{"compound": "ilmenite cadmium titanate", "method": "r2SCAN+rVV10", "magnetic moment per atom [μB/atom]": 0.0}
{"compound": "silver bismuth sulfide", "space_group": "P63/mmc, hexagonal", "method": "r2SCAN+D4", "magnetic moment per atom [μB/atom]": 0.0}
{"compound": "LaCdAlO4", "space_group": "I4mm", "method": "r2SCAN meta-GGA", "magnetic moment per atom [μB/atom]": 0.0}
{"compound": "MoSiO5", "space_group": "P4/nmm, tetragonal", "method": "r2SCAN meta-GGA", "magnetic moment per atom [μB/atom]": 0.0}
{"compound": "sulvanite-type copper niobium sulfide", "method": "HSE06 hybrid DFT", "magnetic moment per atom [μB/atom]": 0.0}
{"compound": "CsAu2F7", "space_group": "C2/c", "method": "r2SCAN meta-GGA", "magnetic moment per atom [μB/atom]": 0.0}
{"compound": "ordered InSb0.2As0.8", "space_group": "Imm2, orthorhombic", "method": "r2SCAN meta-GGA", "magnetic moment per atom [μB/atom]": 0.0}
{"compound": "BaSrZnWO6", "space_group": "F-43m", "method": "r2SCAN meta-GGA", "magnetic moment per atom [μB/atom]": 0.0}
{"compound": "CdSb-type zinc monoantimonide", "method": "r2SCAN meta-GGA", "magnetic moment per atom [μB/atom]": 0.0}
{"compound": "Ta3Nb4B2C6", "space_group": "P-3m1", "method": "r2SCAN meta-GGA", "magnetic moment per atom [μB/atom]": 0.0}
{"compound": "AgNiF3", "space_group": "R-3c, rhombohedral", "method": "r2SCAN+U", "magnetic moment per atom [μB/atom]": 0.0}
{"compound": "CsTi2As2", "space_group": "I4/mmm", "method": "r2SCAN meta-GGA", "magnetic moment per atom [μB/atom]": 0.0}
{"compound": "KNaSiF6", "space_group": "F-43m", "method": "r2SCAN meta-GGA", "magnetic moment per atom [μB/atom]": 0.0}
{"compound": "LiFe3O4", "space_group": "P-1", "method": "r2SCAN+U", "magnetic moment per atom [μB/atom]": 0.6}
{"compound": "scandium niobate", "space_group": "Pc, monoclinic", "method": "r2SCAN meta-GGA", "magnetic moment per atom [μB/atom]": 0.0}
{"compound": "Cs3Ag(CN)2", "space_group": "P-3m1, trigonal", "method": "r2SCAN meta-GGA", "magnetic moment per atom [μB/atom]": 0.0}
{"compound": "KMoO2(AsO4)", "space_group": "C2/c, monoclinic", "method": "r2SCAN+rVV10", "magnetic moment per atom [μB/atom]": 0.0}
{"compound": "CuPO3", "space_group": "R3", "method": "DFT (PBE)", "magnetic moment per atom [μB/atom]": 0.0}
{"compound": "Ca5La2C", "space_group": "R-3m, rhombohedral", "method": "DFT (PBE)", "magnetic moment per atom [μB/atom]": 0.0}
{"compound": "NaLu2AuTe4", "space_group": "R3m, rhombohedral", "method": "r2SCAN meta-GGA", "magnetic moment per atom [μB/atom]": 0.0}
{"compound": "Sc3Ir5B2", "space_group": "P4/mbm, tetragonal", "method": "r2SCAN meta-GGA", "magnetic moment per atom [μB/atom]": 0.0}
{"compound": "DyPt2In", "space_group": "Fm-3m, cubic", "method": "DFT (PBE)", "remark": "4f moments left out", "magnetic moment per atom [μB/atom]": 0.0}
{"compound": "PtAlO2", "space_group": "R-3m, rhombohedral", "method": "DFT (PBE)", "magnetic moment per atom [μB/atom]": 0.0}
{"compound": "Ta2HgAs", "space_group": "P4/nmm, tetragonal", "method": "r2SCAN+rVV10", "magnetic moment per atom [μB/atom]": 0.0}
{"compound": "Tl4CuO2I2", "space_group": "Fmmm, orthorhombic", "method": "r2SCAN+rVV10", "magnetic moment per atom [μB/atom]": 0.0}
{"compound": "CaCuN", "space_group": "P42/mmc", "method": "r2SCANh", "magnetic moment per atom [μB/atom]": 0.0}
{"compound": "LiSr2PdH6", "space_group": "Fm-3m, cubic", "method": "r2SCAN meta-GGA", "magnetic moment per atom [μB/atom]": 0.0}
{"compound": "Na8Pd9Pb3", "space_group": "R-3m, rhombohedral", "method": "DFT (PBE)", "magnetic moment per atom [μB/atom]": 0.0}
{"compound": "Ruddlesden-Popper strontium orthostannate", "space_group": "I4/mmm, tetragonal", "method": "r2SCANh", "magnetic moment per atom [μB/atom]": 0.0}
{"compound": "CsMnCl4", "space_group": "P21/c, monoclinic", "method": "r2SCAN+U", "magnetic moment per atom [μB/atom]": 0.0}
{"compound": "Hg3(HF2)F", "space_group": "C2/m, monoclinic", "method": "r2SCAN+D4", "magnetic moment per atom [μB/atom]": 0.0}
{"compound": "KRuS2", "space_group": "C2/c, monoclinic", "method": "r2SCAN+rVV10", "magnetic moment per atom [μB/atom]": 0.0}